Simulation summary

Within DFT-PBEsol, the (100) tetragonal BaMg2AuZn surface (I4mm) (4.5 Å film) is found to have a WF of 2.77 eV. Within BEEF-vdW, the (001) surface of BaCaPt (P4/nmm) (16.1 Å film) is found to have a WF of 2.69 eV.